{"compound": "Hf₀.₅Zr₀.₅O₂:Pr (18.8 cat%) in the monoclinic P21/c phase with compensating V_O on 4.69% of sites", "system": "fully relaxed, single Hf₁₃Zr₁₃Pr₆O₆₁ SQS", "method": "r2SCAN+rVV10", "remark": "the monoclinic phase is strongly distorted", "Pr effective coordination number": 6.8, "average bond length of Pr [Å]": 2.387, "Hf effective coordination number": 6.4, "average bond length of Hf [Å]": 2.123, "Zr effective coordination number": 6.2, "average bond length of Zr [Å]": 2.127}